DFT results

Within optB88-vdW, hexagonal Sc2HfZn6 (P6/mmm) is found to have a ΔEf of -0.34 eV atom⁻¹.
Within PBEsol, MgSe (P42/mnm) is found to have a lowest ω_opt(Γ) (< 0 if imaginary) of 22.38 cm⁻¹, an orientationally averaged electronic relative permittivity εr,∞ of 4.522, a long-wavelength index of refraction (isotropic average) of 2.127 and an optical birefringence (extraordinary minus ordinary) of -0.005. When MgSe (rock salt, Fm-3m) is measured, the electronic permittivity is 5.9 and the refractive index is 2.44 (at 589 nm).
Within r2SCAN, hexagonal Gd2In (P63/mmc) is found to have a net magnetic moment μ of 5.11 Bohr magnetons per atom.
orthorhombic Ga6AlAsSb6 (Imm2) (-1% uniaxial strain along [100]) was studied in HSE06, where its calculated min. direct gap equals 0.870 eV, its E(ε) − E(0) equals 0.839 meV atom⁻¹ and its uniaxial stress (+ tensile, − compressive) equals -0.966 GPa.
GaVO4 (I41/a) was studied in PBEsol (remark: without LO-TO splitting), where its top zone-centre optical mode equals 846 cm⁻¹.
cubic Hf2CoCu (Fm-3m) was studied in PET-OMat-S (machine-learned potential), where its lowest ω_opt(Γ) (< 0 if imaginary) equals 73.48 cm⁻¹.
Within HSE06, tetragonal SrLu2S2H4 (I4/mmm) (+1% uniaxial strain along [100]) is found to have a calculated electronic band gap of 1.25 eV.
hexagonal CaPdO3 (P6322) was studied in PBEsol, where its static dielectric constant κ equals 10.7.